According to PBE, the (110) surface of Li2MgCd (Fm-3m) (11.8 Å film) has a mean distance to the nearest neighbour of 2.862 Å, a distance between the film's outermost nuclei of 9.972 Å and a shortest distance between two atoms of 2.806 Å.
According to PBE, a (11-20)-oriented surface of AuGeY (P6_3mc) (4.5 Å slab) (remark: doubtful) has a density of states within about 0.2 eV of the Fermi level of 0.319 states/eV per atom.